First-principles data

## monoclinic HfO<sub>2</sub>, Nb at the Hf position complexed with an O self-interstitial
r2SCAN results
transition level ε(-/2-) measured from the VBM: 3.61 eV